RbLiGeF$_{6}$ (P312), (11$\bar{2}$0) facet, 10.4 Å thick by HSE06 → ionization potential (IP) 8.29 eV
V$_{3}$Mo$_{3}$Si$_{2}$ (R32), (10$\bar{1}$0) facet, 7.8 Å thick by PET-MAD-S 1.6 (machine-learned potential) → surface energy γ 2.90 J/m²
Zr$_{2}$Co$_{2}$Au (P4/mbm), (100) facet, 10.3 Å thick by r²SCAN+rVV10 (remark: doubtful: it includes the strain energy of another functional's geometry) → surface energy γ 2.34 J/m²
Ca$_{2}$Hf$_{3}$O$_{8}$ (C2/m), (100) facet, 15.7 Å thick by r²SCAN+rVV10 → EA 0.46 eV
MgPbS$_{2}$ (R$\bar{3}$m), (11$\bar{2}$0) facet, 7.8 Å thick by N12 → ionization potential (IP) 4.97 eV
BaBi$_{2}$F$_{12}$ (P$\bar{1}$) by DSH (remark: doubtful) → calculated widest band gap in the vicinity of the Fermi level 8.018 eV
Ta$_{3}$V$_{2}$N$_{5}$ (P$\bar{6}$m2), O substitutional on N (site 1 of 3), 1/20 substitution by r2SCAN → cell parameter a 2.873 Å, c-axis length 13.93 Å, mean dopant–neighbour distance over the 6 closest atoms 2.184 Å, volume change per atom 0.157 %
ScNiAl$_{2}$ (Cmcm), (001) facet, 13.3 Å thick by r²SCAN+rVV10 → WF 4.09 eV
La$_{4}$IrO$_{7}$ (C2/m), Ba substitutional on La (8-fold site), 1/12 substitution by GAM (remark: doubtful: it includes the strain energy of another functional's geometry) → substitution energy 2.44 eV
SnTi$_{2}$Se$_{6}$ (P$\bar{3}$1m) by LDA → calculated band gap E$_{g}$ 0.00 eV
Ca3PdGe3 (Cmcm), neutral C interstitial, 28-atom cell by MS-B86bl → D(E) averaged from about 0.4 eV below to about 0.4 eV above E$_{F}$ 0.329 states/eV per atom
La$_{2}$AuAl$_{6}$Ge$_{4}$ (R$\bar{3}$m), neutral antisite Al on the Au sublattice, 52 atoms/cell by r2SCAN → mean outward NN displacement Δr around the defect 0.069 Å, largest atomic shift in the host crystal 0.090 Å
SrRu$_{2}$P$_{2}$ (I4/mmm), neutral antisite Ru on the P sublattice, 25 atoms per supercell, pure elements as reference by HSE06 (remark: doubtful: it includes the strain energy of another functional's geometry) → energy of formation 4.82 eV
L12 Fe$_{3}$Pt (Pm$\bar{3}$m), Cd substitutional on Pt, 1/8 substitution by HISS (remark: doubtful: the cells may be in different spin or electronic states, so their differences needn't come from the stated change) → D(E) averaged from about 0.4 eV below to about 0.4 eV above E$_{F}$ 0.201 states/eV per atom, spin polarization ratio near the Fermi energy -14.30 %, net spin magnetic moment per cell 76.5 μ_B, largest on-site spin moment 3.236 μ_B
Gd$_{3}$CoAlS$_{7}$ (P6$_{3}$), neutral antisite Co on the Gd sublattice, 24 atoms/cell by r2SCAN → calculated widest band gap in the vicinity of the Fermi level 0.487 eV, calculated energy gap between occupied and unoccupied states 0.487 eV
FeAu4, (101) film, about 8 Å thick ({551} on the underlying cubic axes) by rMS-RPBEl → WF 4.86 eV